We ran r2SCAN+rVV10 on the reaction [C2H3O2]* + MoOCl4 → Cl* + [C2H3O2]MoOCl3 at a full inhibitor layer of acetic acid (bound by AcOH + OH* → C2H3O2* + H2O; 3.4 per nm²) on amorphous SiO2 surface bearing 4.1 OH groups per nm² (1.45 nm² cell) (remark: an unconfirmed saddle; one patch of a glass that a learned potential made; the slab has a lower form) and found that its Bader charge of the reacting Si atom at the transition state is 3.27 e, its Bader charge of the reacting O atom at the transition state is -1.25 e, its Bader charge of the reacting Mo atom at the transition state is 2.47 e and its Bader charge of the reacting Cl atom at the transition state is -0.64 e.